1. CO2 (carbon dioxide) (Pnma): DD-PBE0+SOC calculated min. direct gap 11.96 eV